Calculated properties

r²SCAN predicts that Ni2RhCu3 in P21/m has a formation energy of 0.1 eV per atom. r²SCAN predicts that Ca2Au2Zn3 in C2/m has a formation energy of -0.5 eV per atom. r²SCAN predicts that Sr2BiGaO5 in Cmc21 has a formation energy of -2.3 eV per atom. r2SCAN+rVV10 predicts that Ba6RhSe2Br3 in C2/m, #12 has a formation energy of -1.8 eV per atom. r2SCAN+rVV10 predicts that Cs5AgI4 in I4/mmm, #139 has a formation energy of -1.4 eV per atom. r²SCAN predicts that La2IrAgAu in P4/nmm, #129 has a formation energy of -0.7 eV per atom. r²SCAN predicts that AuHfN in I4/mmm, #139 has a formation energy of -1.2 eV per atom. r²SCAN gives Cs2SrCd2O4 in C2/m, #12 a formation energy of -1.6 eV per atom. r²SCAN predicts that Ag4TeO5 in C2/c, #15 has a formation energy of -0.5 eV per atom. r²SCAN predicts that YScRuPt in P4mm has a formation energy of -0.9 eV per atom. r2SCAN+rVV10 gives AuSbS2 in R-3m, #166 a formation energy of -0.1 eV per atom. r2SCAN+U predicts that Li2CrO2 in Immm has a formation energy of -2.0 eV per atom. r2SCAN+rVV10 predicts that La4N2Te3 in C2/m, #12 has a formation energy of -1.9 eV per atom. r²SCAN gives Pu2Pt2Sn in P4/mbm, #127 a formation energy of -1.0 eV per atom. r²SCAN predicts that Ti3Rh4As4 in Pm, #6 has a formation energy of -0.8 eV per atom. r²SCAN gives ZrNiGe in Pnma a formation energy of -0.8 eV per atom.